Simulation summary

Q: What does r2SCAN meta-GGA give for Sc2C (P-3m1) (+0.5% (0001) biaxial strain)?
A: The D(E) averaged from about 0.2 eV below to about 0.2 eV above EF is 0.793 states/eV per atom, the ⟨vF⟩ is 2.188 10⁵ m/s, the E_strained − E_unstrained is 0.735 meV atom⁻¹ and the mean in-plane normal stress in the tension-positive convention is 1.247 GPa.

Task: estimate the BEEF-vdW result for YNi3Zn2 (P6/mmm) (in the unit cell of YNi3Cu2).
Answer: D(E) averaged from about 0.2 eV below to about 0.2 eV above EF 0.580 states/eV per atom and maximum atom-resolved spin moment 0.000 μB

Task: estimate the DFT-LDA result for TaNi2Si2 (I4/mmm).
Answer: D(E) averaged from about 0.2 eV below to about 0.2 eV above EF 0.464 states/eV per atom

Task: estimate the BEEF-vdW result for Na2Cu2TiTe4 (C2/m).
Answer: D(E) averaged from about 0.2 eV below to about 0.2 eV above EF 0.286 states/eV per atom

Q: What does MS2 give for blue gold (AuIn2)?
A: The D(E) averaged from about 0.2 eV below to about 0.2 eV above EF is 0.323 states/eV per atom and the ⟨vF⟩ is 12.11 10⁵ m/s.

Task: estimate the GGA-PBEsol result for ordered PbGe0.25Sn0.75 (P2).
Answer: D(E) averaged from about 0.2 eV below to about 0.2 eV above EF 0.201 states/eV per atom

Q: What does SCAN give for Ge2C (I-4m2)?
A: The D(E) averaged from about 0.2 eV below to about 0.2 eV above EF is 0.031 states/eV per atom.

Q: What does TPSS give for Pd2AuCu (P4/mmm)?
A: The D(E) averaged from about 0.2 eV below to about 0.2 eV above EF is 0.760 states/eV per atom and the ⟨vF⟩ is 4.199 10⁵ m/s.

Q: What does HSE06 hybrid DFT give for MgRuTe (F-43m)?
A: The D(E) averaged from about 0.2 eV below to about 0.2 eV above EF is 0.744 states/eV per atom and the ⟨vF⟩ is 5.656 10⁵ m/s.

Task: estimate the r²SCAN+SOC result for BaZnSi3 (I4mm) (in the unit cell of BaZnAl3).
Answer: D(E) averaged from about 0.2 eV below to about 0.2 eV above EF 0.404 states/eV per atom

Task: estimate the r²SCAN+SOC result for ordered Ta0.25Nb0.75Mo (Pmmm) (uniaxially strained by -0.8% along [010]).
Answer: D(E) averaged from about 0.2 eV below to about 0.2 eV above EF 0.580 states/eV per atom, E_strained − E_unstrained 0.666 meV atom⁻¹ and uniaxial stress σ (positive in tension) -1.666 GPa

Task: estimate the rev-vdW-DF2 result for Al2Cu (C2/c).
Answer: D(E) averaged from about 0.2 eV below to about 0.2 eV above EF 0.331 states/eV per atom